| compound | space group | case | method | result |
|---|---|---|---|---|
| rhombohedral In2CoNiSn2 | #160 | under biaxial strain of +0.8% in the (11-20) plane | r²SCAN-L | density of states within about 0.2 eV of the Fermi energy 0.582 states/eV per atom |
| cubic Au3Sb | #221 | - | r2SCAN | density of states within about 0.2 eV of the Fermi energy 0.295 states/eV per atom; ⟨vF⟩ 10.54 10⁵ m/s |